compound, space group, system, theory, remark, density of states within about 0.4 eV of the Fermi level [states/eV per atom]
Pb2CGe, R3m, "nitrogen substitutional on carbon (N_{C}), 25% N", DFT (PBE), -, 0.315
In, Im-3m, "Hg substituting for In, 1 in 32", DFT (PBE), "doubtful: the k-mesh, or the interpolation on it, may be too coarse", 0.531